Computed values

formula; space group; case; functional; remark; surface energy [J/m²]; expt.
NbRbS3; No. 36; (110)-oriented surface, thickness t = 12.2 Å; DFT (PBEsol); -; 0.10; -
ZnSe; No. 136; (001)-oriented surface, thickness t = 12.0 Å; DFT (PBEsol); -; 0.41; ZnSe (F-43m): surface energy = 0.6 J/m² ((110) face, fracture energy, fracture experiments)
Al3PdRh2Zr3; No. 189; (10-10)-oriented surface, thickness t = 12.3 Å; rev-vdW-DF2; doubtful: it includes the strain energy of another functional's geometry; 2.24; -
Pb2SnSTe2; P3m1; (11-20) surface, 4.4 Å film; DFT (PBEsol); -; 0.24; -